a-InGaZnO4, Zn atom (with a share of the trapped electrons; neighbours O at 2.02, 2.05 and 2.09 Å; nearest metal Ga at 2.38 Å; 1.51 Å from the defect) at an O vacancy (charge 0; the missing O was bonded to 1 In, 1 Ga and 2 Zn; nearest metals Zn at 1.5 Å, Ga at 2.0 Å, Zn at 2.3 Å, In at 2.9 Å and Ga at 3.3 Å)
functional: r²SCAN
remark: not checked against measurements; a learned potential made the glass; with the core hole its sign may differ
initial-state ΔBE(Zn 1s) vs. the Zn mean in the defect-free film: 0.56 eV
defect-induced initial-state shift in the Zn 1s binding energy of the same atom: 0.72 eV

In-Ga-Zn oxide (amorphous, 5:1:6 metal atomic ratio), Zn atom (neighbours O at 1.94, 1.95, 1.97 and 2.00 Å; nearest metal Zn at 2.85 Å; 3.74 Å from the defect) at interstitial H (charge +1; as a hydroxyl; nearest metals Zn at 2.5 Å, Zn at 2.6 Å, In at 2.7 Å, In at 3.0 Å and Zn at 3.3 Å)
functional: r²SCAN
remark: not checked against measurements; a learned potential made the glass; without the cell's charged background, about 0.2 eV higher per unit of positive charge; with the core hole its sign may differ
initial-state ΔBE(Zn 1s) vs. the Zn mean in the defect-free film: -0.45 eV
defect-induced initial-state shift in the Zn 1s binding energy of the same atom: -0.59 eV

In-Ga-Zn oxide (amorphous, 1:3:6 metal atomic ratio), Zn atom (bonded to 4 O; to 3 O without the defect; 3.00 Å from the defect) at an O vacancy (charge +2; the missing O was bonded to 1 Ga and 2 Zn; nearest metals Ga at 1.8 Å, Zn at 2.6 Å, Zn at 3.0 Å, Zn at 3.3 Å and Zn at 3.5 Å)
functional: r²SCAN
remark: not checked against measurements; a learned potential made the glass; includes a lasting rearrangement of the glass; without the cell's charged background, about 0.2 eV higher per unit of positive charge; with the core hole its sign may differ
initial-state ΔBE(Zn 1s) vs. the Zn mean in the defect-free film: 0.46 eV
defect-induced initial-state shift in the Zn 1s binding energy of the same atom: -0.25 eV

amorphous In-Ga-Zn oxide (In:Ga:Zn = 1:1:4), Zn atom (bonded to 4 O; 3.68 Å from the defect) at an O vacancy holding one H (charge +1; as H on metal; the missing O was bonded to 1 Ga and 2 Zn; nearest metals Zn at 1.9 Å, Ga at 1.9 Å, Zn at 2.3 Å, Zn at 3.5 Å and In at 3.6 Å)
functional: r²SCAN
remark: not checked against measurements; a learned potential made the glass; without the cell's charged background, about 0.2 eV higher per unit of positive charge; with the core hole its sign may differ
initial-state ΔBE(Zn 1s) vs. the Zn mean in the defect-free film: -0.41 eV
defect-induced initial-state shift in the Zn 1s binding energy of the same atom: 0.11 eV

amorphous In-Zn-O with In:Zn = 1:1, Zn atom (bonded to 4 O; 3.13 Å from the defect) at an O vacancy (charge 0; the missing O was bonded to 4 In; nearest metals In at 1.7 Å, In at 2.2 Å, In at 2.3 Å, In at 2.6 Å and Zn at 3.1 Å)
functional: r²SCAN
remark: not checked against measurements; a learned potential made the glass; includes a lasting rearrangement of the glass; with the core hole its sign may differ
initial-state ΔBE(Zn 1s) vs. the Zn mean in the defect-free film: -0.04 eV
defect-induced initial-state shift in the Zn 1s binding energy of the same atom: 0.02 eV